{"compound": "amorphous InGaZnO4 of low density (4.75 g/cm³)", "system": "O atom (bonded to 2 Ga and 1 Zn at 1.86 to 1.95 Å), defect-free, quenched sample 6", "method": "HSE06 on r2SCAN geometries", "remark": "such values missed their lab check; a learned potential made the glass", "quadrupole coupling C_Q of ¹⁷O [MHz]": 5.94}